First-principles data

optB88-vdW run on Ca4PtBiO (space group I4mm) finished: DOS within ~0.4 eV of E_F = 0.330 states/eV per atom
r²SCAN run on tetragonal RhCo2Ni2Al5 (space group P4/mmm), (110) slab, 8.1 Å thick film finished: work function φ = 4.86 eV
LDA run on trigonal In5GaP5As (space group P3m1), point defect C(P) (site 4 of 5), substituted fraction x = 1/20 (remark: doubtful: it includes the strain energy of another functional's geometry) finished: substitution energy = 3.07 eV
rVV10 run on tetragonal MnRuSe2 (space group P-4m2), two-dimensional (2D) nanosheet, 4 layers thick finished: work function φ = 4.37 eV